| crystal | space group | functional | ρ [g/cc] | E_hull (compound itself excluded from the hull) [meV per atom] | E_coh [eV/atom] | DOS at the Fermi level [per eV per atom] |
|---|---|---|---|---|---|---|
| B2Rh2Zn | No. 139 | r2SCAN meta-GGA | 8.95 | 36 | 5.31 | 0.23 |